We ran DFT-LDA on wurtzite CdS (P63mc) (-2% uniaxial strain along [0001]) and found that its ΔE vs. the undeformed cell is 2.092 meV per atom and its uniaxial normal stress (compression negative) is -1.343 GPa.
When rhombohedral Hf2Mn3Ga (R-3m) (+1% biaxial strain in the (0001) plane) is calculated with PET-OMat-S (machine-learned potential), the ΔE vs. the undeformed cell is 2.629 meV per atom and the mean in-plane stress σ_∥ (positive = tensile) is 2.859 GPa.
We ran GGA-PBEsol on tetragonal Mg2AgInSe4 (I-42m) (+1.5% biaxial strain in the (100) plane, other dimensions held) and found that its ΔE vs. the undeformed cell is 3.784 meV per atom and its mean in-plane stress σ_∥ (positive = tensile) is 1.468 GPa.
We ran GGA-PBEsol on In2AlN3 (P-3m1) (+0.8% biaxial strain in the (0001) plane) and found that its ΔE vs. the undeformed cell is 1.884 meV per atom and its mean in-plane stress σ_∥ (positive = tensile) is 3.545 GPa.
When Sr4Ti3O10 (I4/mmm) (-1.6% biaxial strain in the (110) plane) is calculated with r²SCAN, the ΔE vs. the undeformed cell is 7.080 meV per atom and the mean in-plane stress σ_∥ (positive = tensile) is -5.780 GPa.
We ran GGA-PBEsol on trigonal InAl2N3 (P3m1) (-1.5% uniaxial strain along [0001]) and found that its ΔE vs. the undeformed cell is 3.016 meV per atom and its uniaxial normal stress (compression negative) is -5.130 GPa.
When CdCuOS (P4/nmm) (-1.5% biaxial strain in the (100) plane) is calculated with r²SCAN (remark: doubtful), the ΔE vs. the undeformed cell is 2.035 meV per atom.
We ran rVV10 on Sn3S5Se (P31m) (-1.5% biaxial strain in the (0001) plane) and found that its ΔE vs. the undeformed cell is 4.430 meV per atom and its mean in-plane stress σ_∥ (positive = tensile) is -2.007 GPa.
When tetragonal ordered Ge0.125Si0.875 (P-4m2) (+4.5% biaxial strain in the (001) plane, other dimensions held) is calculated with Tersoff (force field), the ΔE vs. the undeformed cell is 49.84 meV per atom and the mean in-plane stress σ_∥ (positive = tensile) is 7.946 GPa.
When cubic Pt7Ni (Fm-3m) (+2% biaxial strain in the (001) plane) is calculated with MEAM (force field), the ΔE vs. the undeformed cell is 8.083 meV per atom and the mean in-plane stress σ_∥ (positive = tensile) is 4.200 GPa.
When orthorhombic BaSrCu3O5 (Amm2) (-3% biaxial strain in the (001) plane) is calculated with MACE-MPA-0 (machine-learned potential), the ΔE vs. the undeformed cell is 12.74 meV per atom and the mean in-plane stress σ_∥ (positive = tensile) is -0.654 GPa.
When tetragonal ordered Ge0.25Si0.75 (P-4m2) (+0.75% biaxial strain in the (001) plane) is calculated with GFN1-xTB (tight binding), the ΔE vs. the undeformed cell is 0.970 meV per atom and the mean in-plane stress σ_∥ (positive = tensile) is 0.915 GPa.
When monoclinic Sr2ScNbO6 (C2/m) (+1.2% shear strain between [001] and [010]) is calculated with GGA-PBEsol, the ΔE vs. the undeformed cell is 0.199 meV per atom and the shearing stress is 0.419 GPa.
When cubic ZnSe (+2.25% uniaxial strain along [110]) is calculated with r²SCAN, the ΔE vs. the undeformed cell is 2.832 meV per atom and the uniaxial normal stress (compression negative) is 1.760 GPa.
We ran r²SCAN on In2Al2N3Sb (Pm) (-1.5% biaxial strain in the (100) plane) (remark: doubtful) and found that its ΔE vs. the undeformed cell is 5.092 meV per atom.
We ran Tersoff (force field) on rhombohedral ordered Si0.25Ge0.75 (R3m) (+3% biaxial strain in the (0001) plane) and found that its ΔE vs. the undeformed cell is 22.35 meV per atom and its mean in-plane stress σ_∥ (positive = tensile) is 5.177 GPa.
When monoclinic Cu2SiS3 (Cc) (+3.6% shear strain between [010] and [100]) is calculated with MACE-MPA-0 (machine-learned potential), the ΔE vs. the undeformed cell is 2.660 meV per atom and the shearing stress is 1.326 GPa.
When 10H-ZnS (P6_3mc) (-1.6% biaxial strain in the (0001) plane) is calculated with r²SCAN, the ΔE vs. the undeformed cell is 5.187 meV per atom and the mean in-plane stress σ_∥ (positive = tensile) is -2.706 GPa.
When rhombohedral MgBeZn2Te4 (R3m) (-1.6% biaxial strain in the (10-10) plane) is calculated with MACE-MPA-0 (machine-learned potential), the ΔE vs. the undeformed cell is 4.015 meV per atom and the mean in-plane stress σ_∥ (positive = tensile) is -1.391 GPa.
We ran GGA-PBEsol on monoclinic ordered In0.5Ga0.5S (P2_1/m) (+1.6% biaxial strain in the (010) plane) and found that its ΔE vs. the undeformed cell is 1.739 meV per atom and its mean in-plane stress σ_∥ (positive = tensile) is 0.628 GPa.
We ran r2SCAN+D3(BJ) on trigonal Te4As3PI4 (P3m1) (+2.4% uniaxial strain along [1-100]) and found that its ΔE vs. the undeformed cell is 3.144 meV per atom and its uniaxial normal stress (compression negative) is 1.319 GPa.
When tetragonal Ga2SiS (I-42d) (+2% uniaxial strain along [100]) is calculated with r2SCAN-L, the ΔE vs. the undeformed cell is 2.017 meV per atom and the uniaxial normal stress (compression negative) is 1.386 GPa.
We ran GGA-PBEsol on rhombohedral ordered In0.2Al0.8P (R3m) (+1% biaxial strain in the (0001) plane, other dimensions held) and found that its ΔE vs. the undeformed cell is 2.569 meV per atom and its mean in-plane stress σ_∥ (positive = tensile) is 1.922 GPa.
When monoclinic Ga2S3 (Cc) (-1.5% uniaxial strain along [010]) is calculated with GGA-PBEsol, the ΔE vs. the undeformed cell is 0.810 meV per atom and the uniaxial normal stress (compression negative) is -0.818 GPa.